Simulation summary

At the r2SCAN level, the LuMgZn₂(110) surface (Fm3̄m) shows an E_vac − E_F of 3.99 eV.
According to PBEsol, Y₂PaTc₂ (C2/c) has a bulk modulus B_0 of 99 GPa.
At the HSEsol level, NbRhGe (F4̄3m) shows a computed direct band gap of 1.68 eV, a density ρ of 8.80 g/cm3 and a formation energy with respect to competing phases of 46 meV/atom.
According to r2SCAN+rVV10, TiOSe (I4/m) has a computed band gap of 0.00 eV.
According to r2SCAN0, CsPr₂LuRe₂O₁₂ (R3̄) (remark: 4f moments left out) has a net spin moment of 0.00 Bohr magnetons per atom.
At the r2SCAN level, Ti₂Nb₃W₅Si₈N₂₂ (P6̄m2) shows a chroma C* of 2, a CIE a* of 2, a color coordinate b* of -1, a solar absorptance of a flat surface of 69 %, a R at 555 nm of 26 % and a polarization contrast in reflectance at 555 nm of 9 points.
At the r2SCAN+rVV10 level, Ca₂PtInGaAs₃ (P3m1) shows a volume per atom of 23.1 Å³/atom.
According to r2SCAN, Pt₂Ga₂Ge (P3̄m1) has a ΔH_f of -0.45 eV per atom.
According to vdW-DF-cx, Ca2LaN2 (P-3m1) has a net spin moment of 0.00 Bohr magnetons per atom.
According to r2SCAN+rVV10, Ag₂GaAlSe₄ (I4̄) has a net spin moment of 0.00 Bohr magnetons per atom.
According to r2SCAN+rVV10, 1T-VSe2 (P-3m1) has a ΔH_f of -0.84 eV per atom.
At the r2SCAN+rVV10 level, LiBiSnTe₃ (Imm2) shows a bulk modulus B_0 of 39 GPa.
At the HSE06 level, CuHgGaTe₃ (Cm) shows a computed direct band gap of 0.49 eV.
According to r2SCAN, Ni₂Be₃Si (R3̄m) has a formation energy with respect to competing phases of 34 meV/atom and a density of states at the Fermi energy of 0.33 per eV per atom.
According to r2SCAN+rVV10, from the Fermi surface, Ge₅Te₄I (R3̄m) has a ⟨ħω_p⟩ of 3.80 eV.
At the r2SCAN level, cubic K2SiF6 (Fm-3m) shows a net spin moment of 0.00 Bohr magnetons per atom.
At the r2SCAN level, La₆Al₁₄Sn₁₈Ge₂Sb₁₉ (P3̄m1) shows a volume per atom of 32.1 Å³/atom.
According to Boltzmann equation in PET-MAD, on a structure that the potential relaxed and DFT didn't, SnGeTe₂ (R3m) (temperature: 300) has an average phonon thermal conductivity at 300 K from Boltzmann transport with an ML potential of 1.45 W/m·K, a largest principal value of the lattice thermal conductivity tensor at 300 K (machine learning interatomic potential, phonon BTE) of 1.65 W/m·K, a phonon thermal conductivity κ_ph in the direction where it is lowest, from the Boltzmann equation with an ML potential at 300 K of 1.03 W/m·K, a κ_ph anisotropy ratio (max/min, 300 K, MLFF + BTE) of 1.60, a mean phonon thermal conductivity κ_ph at 300 K for isotopically pure material (Boltzmann transport, machine-learned force field) of 1.46 W/m·K and a phonon ⟨Γ/ω⟩ at 300 K (MLIP, BTE) of 2.50 %.
According to r2SCAN, RbIn5Se8 (C2/m) (no spin) has a computed band gap of 0.99 eV.
According to HSE06, YBO₃ (yttrium borate) (R3̄c) has a net spin moment of 0.00 Bohr magnetons per atom.
According to r2SCAN+rVV10, SbTe2 (C2/m) has a density ρ of 6.12 g/cm3, a formation energy with respect to competing phases of 26 meV/atom and a cohesive energy of 2.68 eV per atom.
According to r2SCAN, CuGa₃P₂Se₂ (P4̄m2) has a net spin moment of 0.00 Bohr magnetons per atom.
At the r2SCAN level, PrAuAl (Pnma) shows a lowest principal value of ρ_e-ph at 300 K from the r2SCAN functional of 70.15 μΩ cm, a ρ_max/ρ_min over crystal directions in r2SCAN of 1.62, an electrical resistivity due to phonon scattering at 77 K, calculated with Ziman's formula and the r2SCAN functional of 17.15 μΩ cm, a r2SCAN relative temperature coefficient of the electron-phonon resistivity, d(ln ρ)/dT, at 300 K of 0.351 % per K, a τ_Drude(300 K) of 5.6 fs and a plasma energy ħω_p (r2SCAN) of 3.16 eV.
According to PBEsol, YNi₂CuZn₂ (Cmmm) has a density ρ of 7.70 g/cm3, a formation energy with respect to competing phases of -4 meV/atom and a density of states at the Fermi energy of 0.50 per eV per atom.
According to r2SCAN, the CaHf(BO₃)₂(011̄2) surface (R3̄) has an E_vac − E_VBM of 7.80 eV.
At the r2SCAN level, the (211) surface of Sr2ZrGeO6 (Fm-3m) shows a surface energy γ of 1.47 J/m^2.
According to PBE0, SrGe₂O₅ (P1̄) has a computed direct band gap of 5.13 eV, a density ρ of 5.41 g/cm3 and a formation energy with respect to competing phases of 24 meV/atom.
At the r2SCAN level, CaFeH₃ (Pm3̄m) shows a G-modulus of 73 GPa and a Young modulus of 177 GPa.
According to PBEsol+DMFT at 600 K with no U on the anions, paramagnetic, at long wavelengths, CaPrMgFeO₆ (P2₁) (double counting: following, bands: pbesol, kelvin: 600, wavelength: 633) has a DMFT refractive index n in the long-wavelength limit of 2.65.
According to r2SCAN+U, Ti₂Si₂O₇ (C2/m) has a ΔH_f of -3.15 eV per atom.
At the r2SCAN level, Li2Rh3As (P4/nmm) shows a lowest principal value of ρ_e-ph at 300 K from the r2SCAN functional of 7.51 μΩ cm.
According to r2SCAN, an upper bound, BaO (barium oxide) (P6₃/mmc) has an energy gain from the polar distortion of 0.0 meV/atom and a barrier height ΔE for switching the polarization from +P to −P of 0.0 meV/atom.